Relaxed structures from a DFT study of SiH2I2 adsorbed on Ru/Si-terminated CsCl-type RuSi(110) precovered with 12.3 O per nm²

They can include metastable forms and reference structures, such as a clean host or a free molecule. Learned potentials proposed many of the starting structures, and made any amorphous part.

A slab (H2I2O12Ru32Si33), relaxed in rev-vdW-DF2 with the first 32 atoms held:
81
Lattice="10.1525 0 0 -3.3842 9.5719 0 0 0 25" pbc="T T F"
Ru 0.846 1.196 6
Si 3.384 1.196 6
Ru 5.922 1.196 6
Si 8.46 1.196 6
Si 0 3.59 6
Ru 2.538 3.59 6
Si 5.076 3.59 6
Ru 7.614 3.59 6
Ru -0.846 5.982 6
Si 1.692 5.982 6
Ru 4.23 5.982 6
Si 6.768 5.982 6
Si -1.692 8.375 6
Ru 0.846 8.375 6
Si 3.384 8.375 6
Ru 5.922 8.375 6
Si 0 0 8.072
Ru 2.538 0 8.072
Si 5.076 0 8.072
Ru 7.614 0 8.072
Ru -0.846 2.393 8.072
Si 1.692 2.393 8.072
Ru 4.23 2.393 8.072
Si 6.768 2.393 8.072
Si -1.692 4.786 8.072
Ru 0.846 4.786 8.072
Si 3.384 4.786 8.072
Ru 5.922 4.786 8.072
Ru -2.538 7.179 8.072
Si 0 7.179 8.072
Ru 2.538 7.179 8.072
Si 5.076 7.179 8.072
Ru 0.826 1.206 10.045
Ru 7.614 3.61 10.036
Ru -0.848 5.988 10.031
Ru 4.233 5.979 10.046
Ru 5.929 8.368 10.03
Si 3.298 1.233 10.056
Ru 5.961 1.173 10.116
Si 8.503 1.194 10.091
Ru 2.531 3.611 10.053
Si 5.053 3.65 10.1
Si 3.428 8.336 10.064
Ru 0.859 8.362 10.129
Si 1.711 5.949 10.151
Si 6.748 6.025 10.23
Si -1.766 8.374 10.212
Si 0.03 3.596 10.312
Ru 4.255 2.347 12.015
Ru 2.505 0.051 12.083
Si -1.664 4.75 12.072
Ru 2.589 7.204 12.117
Ru 4.298 9.472 12.056
Ru 9.023 2.328 12.17
Ru 6.044 4.655 12.171
Ru 0.768 5.138 12.217
Ru -2.355 7.079 12.181
Si 6.673 2.2 12.351
Si 0.033 7.426 12.391
Si 1.752 9.55 12.483
O 2.618 1.844 13.034
O 4.334 7.711 13.04
O 9.243 0.512 13.159
O 4.438 3.936 13.231
O 0.384 3.324 13.423
O 5.911 1.121 13.537
O 2.357 5.681 13.47
O 0.806 8.557 13.544
Si 5.542 6.678 13.619
Si -2.848 9.4 13.611
Si 1.59 2.483 14.143
O 6.713 7.849 14.165
Si 3.476 4.773 14.251
O 0.977 1.046 14.759
O 4.601 5.876 14.821
H 8.171 2.261 14.954
O 2.544 3.586 14.989
I -1.527 5.262 16.054
Si 7.966 2.901 16.282
I 5.607 2.678 16.896
H 8.806 2.289 17.343

A slab (H2I2O12Ru32Si33), relaxed in rev-vdW-DF2 with the first 32 atoms held:
81
Lattice="10.1525 0 0 -3.3842 9.5719 0 0 0 25" pbc="T T F"
Ru 0.846 1.196 6
Si 3.384 1.196 6
Ru 5.922 1.196 6
Si 8.46 1.196 6
Si 0 3.59 6
Ru 2.538 3.59 6
Si 5.076 3.59 6
Ru 7.614 3.59 6
Ru -0.846 5.982 6
Si 1.692 5.982 6
Ru 4.23 5.982 6
Si 6.768 5.982 6
Si -1.692 8.375 6
Ru 0.846 8.375 6
Si 3.384 8.375 6
Ru 5.922 8.375 6
Si 0 0 8.072
Ru 2.538 0 8.072
Si 5.076 0 8.072
Ru 7.614 0 8.072
Ru -0.846 2.393 8.072
Si 1.692 2.393 8.072
Ru 4.23 2.393 8.072
Si 6.768 2.393 8.072
Si -1.692 4.786 8.072
Ru 0.846 4.786 8.072
Si 3.384 4.786 8.072
Ru 5.922 4.786 8.072
Ru -2.538 7.179 8.072
Si 0 7.179 8.072
Ru 2.538 7.179 8.072
Si 5.076 7.179 8.072
Ru 0.84 1.21 10.042
Ru 2.53 3.592 10.033
Ru 4.223 5.976 10.046
Ru 5.94 8.374 10.031
Si 3.302 1.22 10.098
Ru 5.934 1.16 10.138
Si 8.491 1.173 10.077
Ru 7.613 3.605 10.078
Si 5.032 3.667 10.099
Ru -0.86 5.959 10.094
Si 1.752 5.973 10.149
Ru 0.836 8.339 10.062
Si 3.43 8.317 10.09
Si 6.735 6.036 10.202
Si -1.758 8.418 10.238
Si 0.055 3.565 10.278
Ru 4.227 2.365 12.027
Ru 4.288 9.476 12.048
Si -1.463 4.605 12.121
Ru 5.977 4.789 12.139
Si -0.075 7.266 12.116
Ru 9.068 2.24 12.156
Ru 0.906 5.074 12.195
Ru -2.465 7.092 12.157
Ru 2.452 7.305 12.218
Ru -0.69 9.557 12.173
Si 6.673 2.293 12.263
Si 5.171 0.052 12.395
O 9.308 0.444 13.09
O 4.229 4.096 13.059
O 4.204 7.787 13.154
O 2.841 1.681 13.302
O 0.559 3.184 13.261
O 7.855 5.237 13.397
O 5.973 1.183 13.486
Si 5.396 6.713 13.649
Si -2.809 9.308 13.599
O 2.196 5.78 13.651
Si 1.652 2.389 14.188
O 6.638 7.791 14.153
Si 3.378 4.805 14.259
H 8.115 2.641 14.462
O 0.953 0.968 14.758
O 4.535 5.86 14.85
O 2.534 3.571 15.012
Si 8.004 2.25 15.909
H 8.243 0.796 16.101
I 5.766 2.806 16.73
I -0.417 3.542 17.076

A slab (H2I2O12Ru32Si33), relaxed in rev-vdW-DF2 with the first 32 atoms held:
81
Lattice="10.1525 0 0 -3.3842 9.5719 0 0 0 25" pbc="T T F"
Ru 0.846 1.196 6
Si 3.384 1.196 6
Ru 5.922 1.196 6
Si 8.46 1.196 6
Si 0 3.59 6
Ru 2.538 3.59 6
Si 5.076 3.59 6
Ru 7.614 3.59 6
Ru -0.846 5.982 6
Si 1.692 5.982 6
Ru 4.23 5.982 6
Si 6.768 5.982 6
Si -1.692 8.375 6
Ru 0.846 8.375 6
Si 3.384 8.375 6
Ru 5.922 8.375 6
Si 0 0 8.072
Ru 2.538 0 8.072
Si 5.076 0 8.072
Ru 7.614 0 8.072
Ru -0.846 2.393 8.072
Si 1.692 2.393 8.072
Ru 4.23 2.393 8.072
Si 6.768 2.393 8.072
Si -1.692 4.786 8.072
Ru 0.846 4.786 8.072
Si 3.384 4.786 8.072
Ru 5.922 4.786 8.072
Ru -2.538 7.179 8.072
Si 0 7.179 8.072
Ru 2.538 7.179 8.072
Si 5.076 7.179 8.072
Ru 0.849 1.218 10.016
Ru 2.542 3.617 10.011
Ru 4.234 6.003 10.015
Ru 5.926 8.403 10.008
Si 8.466 1.146 10.107
Ru 5.969 1.233 10.093
Si 0.015 3.545 10.105
Si 5.011 3.523 10.141
Ru 7.681 3.618 10.081
Si 1.698 5.933 10.111
Ru -0.8 6.019 10.093
Si -1.756 8.313 10.139
Si 3.397 8.33 10.103
Ru 0.911 8.404 10.082
Si 3.325 1.127 10.153
Si 6.709 5.91 10.15
Ru 4.051 2.271 12.049
Ru 7.426 7.061 12.043
Ru 9.257 2.254 12.1
Ru 0.806 4.642 12.107
Ru 5.71 4.657 12.078
Ru 2.493 7.038 12.106
Ru -1.061 9.445 12.076
Ru 4.191 9.423 12.103
Si 6.242 1.766 12.625
Si 7.935 4.178 12.614
Si -0.539 6.552 12.626
Si 1.163 8.951 12.617
O 0.74 2.913 13.137
O 4.137 7.692 13.125
O 9.168 0.533 13.169
O 2.406 5.317 13.173
O 7.047 2.968 13.546
O 5.376 0.547 13.56
Si 1.956 1.811 13.554
Si 3.806 4.46 13.573
O -1.366 5.317 13.57
Si 5.349 6.592 13.556
O 0.233 7.771 13.553
Si -2.968 9.251 13.566
O 3.125 2.97 14.133
O 6.519 7.757 14.133
O 1.148 0.787 14.657
O 4.543 5.57 14.663
H 3.523 0.226 15.944
I 2.68 7.869 16.513
I 5.786 2.349 16.898
Si 4.591 0.207 16.976
H 4.031 0.043 18.342

A slab (H2I2O12Ru32Si33), relaxed in rev-vdW-DF2 with the first 32 atoms held:
81
Lattice="10.1525 0 0 -3.3842 9.5719 0 0 0 25" pbc="T T F"
Ru 0.846 1.196 6
Si 3.384 1.196 6
Ru 5.922 1.196 6
Si 8.46 1.196 6
Si 0 3.59 6
Ru 2.538 3.59 6
Si 5.076 3.59 6
Ru 7.614 3.59 6
Ru -0.846 5.982 6
Si 1.692 5.982 6
Ru 4.23 5.982 6
Si 6.768 5.982 6
Si -1.692 8.375 6
Ru 0.846 8.375 6
Si 3.384 8.375 6
Ru 5.922 8.375 6
Si 0 0 8.072
Ru 2.538 0 8.072
Si 5.076 0 8.072
Ru 7.614 0 8.072
Ru -0.846 2.393 8.072
Si 1.692 2.393 8.072
Ru 4.23 2.393 8.072
Si 6.768 2.393 8.072
Si -1.692 4.786 8.072
Ru 0.846 4.786 8.072
Si 3.384 4.786 8.072
Ru 5.922 4.786 8.072
Ru -2.538 7.179 8.072
Si 0 7.179 8.072
Ru 2.538 7.179 8.072
Si 5.076 7.179 8.072
Ru 0.827 1.187 10.015
Ru 2.514 3.577 10.009
Ru 4.212 5.971 10.015
Ru 5.898 8.364 10.009
Ru 5.901 1.141 10.092
Si 8.509 1.201 10.104
Si 3.422 1.28 10.14
Ru 7.61 3.518 10.08
Si 0.049 3.601 10.109
Ru -0.866 5.927 10.093
Si 1.739 5.985 10.103
Si 6.806 6.065 10.142
Ru 0.841 8.305 10.081
Si 3.434 8.387 10.105
Si -1.645 8.454 10.15
Si 5.124 3.667 10.152
Ru 4.28 2.607 12.047
Ru -2.487 7.394 12.047
Ru 7.743 0.094 12.1
Ru 2.583 0.241 12.077
Ru -0.73 2.487 12.104
Ru 0.975 4.877 12.104
Ru 5.972 5.021 12.079
Ru 2.651 7.269 12.098
Si 5.486 0.705 12.614
Si 7.173 3.092 12.627
Si -1.276 5.5 12.625
Si 0.4 7.88 12.621
O 9.347 0.727 13.145
O 2.583 5.512 13.14
O 4.258 7.921 13.135
O 0.864 3.144 13.169
O 6.371 1.898 13.562
Si 2.138 2.11 13.565
O 8.009 4.35 13.553
Si 4.028 4.734 13.564
O -0.394 6.695 13.571
Si 5.527 6.893 13.557
O 1.227 9.135 13.551
Si -2.746 9.519 13.562
O 3.32 3.241 14.137
O 6.705 8.024 14.133
O 1.345 1.047 14.661
O 4.719 5.85 14.658
H 4.426 1.287 15.925
I 3.555 8.914 16.562
I 6.691 3.401 16.893
Si 5.478 1.272 16.974
H 4.897 1.122 18.333

A slab (O12Ru32Si32), relaxed in rev-vdW-DF2 with the first 32 atoms held:
76
Lattice="10.1525 0 0 -3.3842 9.5719 0 0 0 25" pbc="T T F"
Ru 0.846 1.196 6
Si 3.384 1.196 6
Ru 5.922 1.196 6
Si 8.46 1.196 6
Si 0 3.59 6
Ru 2.538 3.59 6
Si 5.076 3.59 6
Ru 7.614 3.59 6
Ru -0.846 5.982 6
Si 1.692 5.982 6
Ru 4.23 5.982 6
Si 6.768 5.982 6
Si -1.692 8.375 6
Ru 0.846 8.375 6
Si 3.384 8.375 6
Ru 5.922 8.375 6
Si 0 0 8.072
Ru 2.538 0 8.072
Si 5.076 0 8.072
Ru 7.614 0 8.072
Ru -0.846 2.393 8.072
Si 1.692 2.393 8.072
Ru 4.23 2.393 8.072
Si 6.768 2.393 8.072
Si -1.692 4.786 8.072
Ru 0.846 4.786 8.072
Si 3.384 4.786 8.072
Ru 5.922 4.786 8.072
Ru -2.538 7.179 8.072
Si 0 7.179 8.072
Ru 2.538 7.179 8.072
Si 5.076 7.179 8.072
Ru 0.825 1.204 10.044
Ru 7.613 3.608 10.036
Ru -0.849 5.984 10.03
Ru 4.232 5.979 10.046
Ru 5.928 8.367 10.031
Si 3.299 1.232 10.053
Ru 5.961 1.171 10.121
Si 8.501 1.195 10.093
Ru 2.53 3.611 10.053
Si 5.054 3.651 10.097
Si 3.427 8.338 10.065
Ru 0.857 8.359 10.121
Si 1.712 5.949 10.152
Si 6.748 6.028 10.231
Si -1.764 8.372 10.214
Si 0.031 3.596 10.307
Ru 4.257 2.352 12.011
Ru 2.508 0.056 12.078
Si -1.665 4.749 12.069
Ru 2.587 7.208 12.115
Ru 4.299 9.477 12.063
Ru 9.03 2.332 12.172
Ru 6.045 4.661 12.169
Ru 0.762 5.138 12.219
Ru -2.348 7.078 12.183
Si 6.684 2.215 12.364
Si 0.042 7.438 12.396
Si 5.151 0.003 12.49
O 2.601 1.861 13.008
O 4.332 7.712 13.04
O 9.249 0.514 13.159
O 4.437 3.941 13.222
O 0.377 3.332 13.442
O 5.905 1.158 13.549
O 2.353 5.684 13.468
O 0.825 8.573 13.541
Si 5.54 6.679 13.616
Si -2.844 9.397 13.613
Si 1.59 2.483 14.144
Si 3.473 4.775 14.242
O 6.714 7.844 14.162
O 0.994 1.038 14.751
O 4.603 5.869 14.818
O 2.557 3.581 14.984
